PBEsol gives the band of the Ge-H stretch of GeH bonded to Ge and two Si (2 modes per cell) at the reacting site after the step H* + H* → H2(g) (with one atom from each of two neighbouring top atoms that aren't dimerised (GeH-H and GeH-H); each site atom also has an outer H) on H-covered Si(001)-2×1 (2.4 nm² cell) (remark: not checked against measurements; the product may have lower forms) an infrared intensity per cell for polarization perpendicular to the surface of 41 km/mol.
PBEsol predicts that the band of the antisymmetric C-H stretch of CH3 bonded to N (the highest in wavenumber of 3 such; one mode per cell) at the reacting site after the step O-H* + Mo(NtBu)2(NMe2)2 → O-Mo(NtBu)2(NMe2)* + HNMe2 on hydroxylated (101) face of α-cristobalite SiO$_{2}$ with 4.9 OH nm⁻² present as single silanols (1.6 nm² cell) (remark: not checked against measurements; the product may have lower forms; rough, from few k-points) has an IR band intensity per simulation cell (sum over both field directions parallel to the surface) of 4.6 km/mol.